First-principles data

DFT-r2SCAN run on Lu3N2 [P-3m1] finished: resistivity times mean free path, ρλ (along c) = 86.86 10⁻¹⁶ Ω m²
DFT-r2SCAN run on Co2Ga2Ge [P-3m1] finished: resistivity times mean free path, ρλ (along c) = 15.43 10⁻¹⁶ Ω m²
DFT-r2SCAN run on Ga2LaNi2Sc [P-3m1], on the lattice of LaScNi2Sn2 (remark: doubtful: a control may not isolate what it is meant to, or may not be quite as described) finished: resistivity times mean free path, ρλ (along c) = 19.91 10⁻¹⁶ Ω m²
DFT-r2SCAN run on GaLa2Y [P4/mmm], on the lattice of La2YSn finished: resistivity times mean free path, ρλ (along c) = 19.21 10⁻¹⁶ Ω m²
DFT-r2SCAN run on NTaV [P-3m1] finished: resistivity times mean free path, ρλ (along c) = 13.11 10⁻¹⁶ Ω m²
DFT-PBEsol run on GeNbPt [P63mc], on the lattice of ZrPtGe finished: resistivity times mean free path, ρλ (along c) = 8.963 10⁻¹⁶ Ω m²
DFT-r2SCAN run on GaTiZr2 [P4/mmm], on the lattice of Zr2TiSn finished: resistivity times mean free path, ρλ (along c) = 13.98 10⁻¹⁶ Ω m²
DFT-PBEsol run on P2Ru2Sr [I4/mmm] finished: resistivity times mean free path, ρλ (along c) = 19.64 10⁻¹⁶ Ω m²
DFT-PBEsol run on Au2SbTe [P-6m2] finished: resistivity times mean free path, ρλ (along c) = 10.49 10⁻¹⁶ Ω m²
DFT-PBEsol run on alpha-Ti [P63/mmc] finished: resistivity times mean free path, ρλ (along c) = 9.872 10⁻¹⁶ Ω m²
DFT-r2SCAN run on Y2ZrInO [P4/mmm] finished: resistivity times mean free path, ρλ (along c) = 24.29 10⁻¹⁶ Ω m²
DFT-PBEsol run on AlBaCuPd [R3m] finished: resistivity times mean free path, ρλ (along c) = 41.61 10⁻¹⁶ Ω m²
DFT-r2SCAN run on WNbMoAl [P4mm], on the lattice of TiNbMoAl finished: resistivity times mean free path, ρλ (along c) = 11.85 10⁻¹⁶ Ω m²
DFT-r2SCAN run on BGa2LuRu2 [P4/mmm] finished: resistivity times mean free path, ρλ (along c) = 25.14 10⁻¹⁶ Ω m²
DFT-r2SCAN run on Ca2Ni3Pt [R-3m] finished: resistivity times mean free path, ρλ (along c) = 10.08 10⁻¹⁶ Ω m²
DFT-r2SCAN run on Ge2MgRh2Sr [P-3m1], on the lattice of CaMgRh2Ge2 finished: resistivity times mean free path, ρλ (along c) = 24.84 10⁻¹⁶ Ω m²
DFT-PBEsol run on GeRhZr4 [I422] finished: resistivity times mean free path, ρλ (along c) = 11.31 10⁻¹⁶ Ω m², Poisson's ratio (Hill average) = 0.376, longitudinal speed of sound in a polycrystal = 4.862 km/s, transverse speed of sound in a polycrystal = 2.168 km/s, elastic Debye temperature = 272.0 K
DFT-r2SCAN run on AgCaLaMg [P4mm] finished: resistivity times mean free path, ρλ (along c) = 38.50 10⁻¹⁶ Ω m²
DFT-r2SCAN run on AuPt5 [P4/mmm] finished: resistivity times mean free path, ρλ (along c) = 9.456 10⁻¹⁶ Ω m²
DFT-r2SCAN run on SiZn [R-3m], on the lattice of ZnAl finished: resistivity times mean free path, ρλ (along c) = 6.115 10⁻¹⁶ Ω m²
DFT-PBEsol run on InSn2Te3 [P-3m1] finished: resistivity times mean free path, ρλ (along c) = 21.28 10⁻¹⁶ Ω m²
DFT-r2SCAN run on ZrNiGe [P63mc] finished: resistivity times mean free path, ρλ (along c) = 60.49 10⁻¹⁶ Ω m²
DFT-PBEsol run on CSTi2 [R3m] finished: resistivity times mean free path, ρλ (along c) = 123.7 10⁻¹⁶ Ω m²
DFT-r2SCAN run on PdNiSi4 [R-3m] finished: resistivity times mean free path, ρλ (along c) = 13.51 10⁻¹⁶ Ω m²